DFT results

| formula | symmetry | system | functional | remark | formation energy [eV per atom] |
|---|---|---|---|---|---|
| Pb₂SnTiO₆ | P4/mmm | - | PBE | - | -1.79 |
| Y₂PCl₂F | Pmmm | - | BLYP | doubtful: it includes the strain energy of another functional's geometry | -2.18 |
| GaB₃N₂P₂ | Cm | - | rev-vdW-DF2 | - | -0.34 |
| Mg6S2SeTe3 | Cm | - | LDA | - | -1.11 |
| NbMoS₃Se | P3m1 | - | PBE+D3(BJ) | - | -1.00 |
| Mg₂HfPbO₆ | Amm2 | - | LDA | - | -2.35 |
| HfMoN₂ | P-6m2 | - | r2SCAN+SOC | - | -1.02 |
| Pb₄Sn₃S₅Se₂ | R3m | - | LAK | doubtful: it includes the strain energy of another functional's geometry | -0.58 |
| TaWN2 | P-3m1 | - | PBE | - | -0.56 |
| BiSbSe₃ | - | 2D form | PBE | - | -0.32 |
| Ba₄HfSnNb₂O₁₂ | P4/mmm | - | PBEsol | - | -2.92 |
| Li₂TaNbO₆ | R-3 | - | LDA | doubtful: it includes the strain energy of another functional's geometry | -2.94 |
| K2La2V3O10 | I4/mmm | - | PBE | - | -2.69 |
| BiInS₂Te | Imm2 | - | PET-OMat-S (machine-learned potential) | - | -0.24 |
| Rb₃AuO₂ | R-3c | - | WC | doubtful: it includes the strain energy of another functional's geometry | -0.97 |
| LiBTe₂ | P3m1 | - | LDA | - | 0.04 |